First-principles data

When V_O near the SiO2/Si(001) interface (5.3 Å into the amorphous SiO2 from interface 1) is calculated with HISS (remark: one site in one model; one charge is only metastable; the same calculation in HSE06 missed its lab check), the (+2/0) charge transition level above the Si VBM is -1.48 eV and the (+1/0) charge transition level above the Si VBM is -3.15 eV.
We ran TASK on interstitial H near the interfaces of Hf0.5Zr0.5O2 over SiO2 on Si(001) (0.7 Å into the amorphous SiO2 from interface 2, the first interface of SiO2 with Hf0.5Zr0.5O2, bonded to 1 O at charge +1, bonded to 1 Si at charge -1) (remark: one site in one model; one charge is only metastable; includes a wider rearrangement of the stack; its depth differs with its charge; the same calculation in HSE06 missed its lab check) and found that its (+1/-1) charge transition level above the Si VBM is -0.38 eV.
We ran HSE06 on a vacant Si site near the boundary between Si3N4 and a Si(001) substrate (1.2 Å into the Si from interface 1, at a site bonded to 2 N + 2 Si) (remark: one site in one model; the defect moves or rebonds away from this site; includes a wider rearrangement of the stack; its rebonding leaves an atom further out short of a bond; this method missed its lab check) and found that its (0/-1) charge transition level above the Si VBM is 1.00 eV, its depth of the (0/-1) transition level below the Si conduction band edge is 0.13 eV, its thermodynamic charge-state transition energy (0/-1) measured from the valence band top of amorphous Si3N4 is 2.51 eV and its separation between the amorphous Si3N4 conduction-band edge and the 0/-1 trap level, EC − Et is 1.93 eV.
When interstitial hydrogen near the Si2N2O/Si(001) heterointerface (0.1 Å into the amorphous Si2N2O from interface 2, bonded to 1 N at charge +1, bonded to 1 Si at charge -1) is calculated with r2SCAN (remark: one site in one model; one charge is only metastable; its depth differs with its charge; the same calculation in HSE06 missed its lab check), the (+1/0) charge transition level above the Si VBM is 1.12 eV.
We ran r2SCAN on interstitial F near the interface of Si4O5N2 on Si(001) (0.6 Å into the amorphous Si4O5N2 from interface 2, bonded to 1 Si at charge +1, bonded to 1 Si at charge -1) (remark: one site in one model; includes a wider rearrangement of the stack; its rebonding leaves an atom further out short of a bond; the same calculation in HSE06 missed its lab check) and found that its (+1/0) charge transition level above the Si VBM is 0.36 eV.
When interstitial hydrogen near the HfO2/Si(001) heterointerface (0.6 Å into the amorphous HfO2 from interface 2, the lower (001) face of Si against HfO2, bonded to 1 O at charge +1, bonded to 1 Si at charge -1) is calculated with r2SCAN (remark: one site in one model; one charge is only metastable; the same calculation in HSE06 missed its lab check), the (+1/0) charge transition level above the Si VBM is 1.23 eV and the (0/-1) charge transition level above the Si VBM is -0.21 eV.
We ran r2SCAN on V_O+H near the interface of the Al-doped HfO2/SiO2 stack on Si(001) (0.5 Å into the amorphous SiO2 from interface 2, the first interface of SiO2 with HfO2) (remark: one site in one model; the passivant doesn't stay bonded at the defect; includes a wider rearrangement of the stack; the same calculation in HSE06 missed its lab check) and found that its (+1/-1) charge transition level above the Si VBM is 0.53 eV.
When an O vacancy near the interface of ZrO2/SiO2 on Si(001) (0.8 Å into the amorphous SiO2 from interface 3, the second interface of SiO2 with ZrO2, at a site bonded to 1 Si + 2 Zr) is calculated with TASK (remark: one site in one model; one charge is only metastable; a nearby site is lower; a lower state of another sort isn't counted; the same calculation in HSE06 missed its lab check), the (0/-1) charge transition level above the Si VBM is 1.05 eV.